Simulation summary

dissociative electron capture by Bi(NH2) in the gas phase to form Bi⁻ and NH2 / r2SCAN-D4//ωB97X-D3(BJ) (remark: not checked against measurements) / thermodynamic threshold energy at 0 K 0.84 eV